HSE gives interstitial molybdenum in 4H-silicon carbide (4H polytype, charge +3, spin 3/2, about C3v symmetry, nucleus: Si with 4 C at 1.76 to 2.06 Å and 1 Mo at 2.27 Å, 2.27 Å from the atom with the most spin, mean of 3 alike) (remark: the ground state is unsure; the isotropic part lacks core polarization) a ²⁹Si HFC Axx (principal value of smallest magnitude) of 12.7 MHz, a ²⁹Si hyperfine parameter A2 (principal values ordered by magnitude) of 13.4 MHz and a silicon-29 hyperfine interaction along the principal axis of strongest coupling of 15.2 MHz.